First-principles data

the gas-phase dissociative ionization e⁻ + SiF3(O2CH) → SiF3 + O2CH⁺ (rearranged) + 2 e⁻ by r2SCAN-D4//ωB97X-D3(BJ) (remark: not checked against measurements) -> Eth (thermochemical, 0 K) 12.79 eV
gas-phase dissociative ionization e⁻ + EtCHO → CH3CHCHO + H⁺ + 2 e⁻, parent molecule: propanal by ωB97M-V//ωB97X-D3(BJ) -> Eth (thermochemical, 0 K) 17.22 eV
dissociative electron attachment to gas-phase Co(CO)(NO) producing Co(CO)⁻ and NO by PBE0-D3(BJ)//ωB97X-D3(BJ) (remark: not checked against measurements) -> Eth (thermochemical, 0 K) 1.37 eV
gas-phase dissociative electron attachment e⁻ + Mo(O)Et → MoO⁻ + C2H5 by r2SCAN-D4//ωB97X-D3(BJ) (remark: not checked against measurements; a ground state's spin is unsure) -> Eth (thermochemical, 0 K) 1.68 eV
gas-phase dissociative electron attachment e⁻ + NiCp(OH) → Ni(OH) + Cp⁻ by PBE0-D3(BJ)//ωB97X-D3(BJ) (remark: not checked against measurements) -> Eth (thermochemical, 0 K) 1.75 eV
the gas-phase dissociative ionization e⁻ + MoOBr2 → MoBr2⁺ + O + 2 e⁻ by ωB97M-V//ωB97X-D3(BJ) (remark: not checked against measurements) -> Eth (thermochemical, 0 K) 15.04 eV
the gas-phase dissociative ionization e⁻ + CF3CH2CHF2 → CHF2CHCF3⁺ (rearranged) + H + 2 e⁻, parent molecule: 1,1,1,3,3-pentafluoropropane by r2SCAN-D4//ωB97X-D3(BJ) -> Eth (thermochemical, 0 K) 13.33 eV
gas-phase ionizing electron–SiH2(OSiH3) collision yielding SiH2 + SiH3O⁺ + 2e (fragment ion rearranged) by B2GP-PLYP-D3(BJ)//ωB97X-D3(BJ) (remark: not checked against measurements) -> Eth (thermochemical, 0 K) 10.72 eV